First-principles data

crystal, symmetry, system, method, remark, formation energy [eV per atom], observed
hexagonal boron nitride (BN), P-6m2, -, vdW-DF-cx, doubtful: it includes the strain energy of another functional's geometry, -1.34, "BN (hexagonal, P63/mmc): formation enthalpy = -59.97 kcal/mol (298 K, fluorine combustion calorimetry)"
trigonal CaMg2AsP, P3m1, superlattice with a 3 + 3 repeat, DFT (r2SCAN), -, -1.14, -
CaTaNO2, P4mm, -, DFT (PBEsol), -, -2.42, -
tetragonal Ti5Zn, P4/mmm, -, rSCAN, doubtful: it includes the strain energy of another functional's geometry, -0.05, -
cubic Li3SbSe4, P-43m, -, PET-OMat-S (machine-learned potential), -, -0.74, -
rhombohedral In6TeS12, R-3, -, DFT (r2SCAN), doubtful: it relaxed to a cell whose proportions differ from the given one's by over 8%, -0.45, -
orthorhombic ordered Sc0.8Ga0.2N, Immm, -, optB88-vdW, doubtful: it includes the strain energy of another functional's geometry, -1.82, -
orthorhombic Mg5CdTeS2Se3, Pmm2, -, vdW-DF2, -, -1.16, -
rhombohedral Ba3Sc4O9, R-3, -, DFT (r2SCAN), -, -3.53, -
hexagonal BaAg2Ge3, P6/mmm, -, DFT (PBEsol), -, -0.22, -
BaSrZn2Si2, P-3m1, -, DFT (PBEsol), -, -0.43, -
LaFeCo2, R-3m, -, DFT (r2SCAN), -, 0.03, -